COSe [R3m, rhombohedral] by r2SCAN+D3(BJ) => Hill-averaged shear modulus G$_{H}$ 4.19 GPa, E$_{VRH}$ 10.43 GPa, second-order elastic constant C$_{11}$ 10.51 GPa, second-order elastic constant C$_{12}$ 3.95 GPa, second-order elastic constant C$_{13}$ 1.18 GPa